Formula; Space group; Theory; Bulk modulus [GPa]
V7Ge (vanadium germanide); Pm-3, No. 200; DFT-PBEsol; 198